{"formula": "ErGePd₂ (201)", "sg": "Pnma", "xc": "r²SCAN", "surface energy [J/m2]": 1.34}
{"formula": "GeNiO₄Zn", "sg": "P4₁22", "xc": "r2SCAN+U", "largest atomic moment [μB]": 1.70}
{"formula": "Cs₂₄LaO₂₄Pr₇ (010)", "sg": "Cm", "xc": "r²SCAN", "remark": "perhaps lowered by a distortion", "surface energy [J/m2]": 0.25}
{"formula": "Ta2Nb5W5", "sg": "C2/m", "case": "(001) surface", "xc": "r²SCAN", "surface energy [J/m2]": 2.68}
{"formula": "Cu₆Si₂Th", "sg": "P4/mmm", "xc": "r²SCAN", "density [g/cm³]": 8.62, "energy above competing phases [meV/atom]": 37, "cohesive energy [eV/atom]": 4.59, "states at Fermi level [per eV per atom]": 0.40}
{"formula": "AlInN₂", "sg": "Pna2₁", "case": "H in an interstitial position (Hᵢ)", "xc": "a hydrogen-like model (on r2SCAN's band mass)", "remark": "a hydrogen-like estimate", "defect's donor level by HSE06, below the conduction-band bottom [eV]": 0.03, "defect's deepest level by HSE06, from the nearer band edge [eV]": 0.03}
{"formula": "Pd₃SbSn₂ (110)", "sg": "Cmcm", "xc": "RPBE", "surface energy [J/m2]": 0.68}
{"formula": "S₃Se₃Zr₂", "sg": "Pm", "xc": "r2SCAN+D4", "volume [Å³/atom]": 23.2}